DFT results

At the DFT-r2SCAN level, the (001) surface of PdNiGe in P4/nmm (6.2 Å film) shows an E_surf of 1.2 J m-2.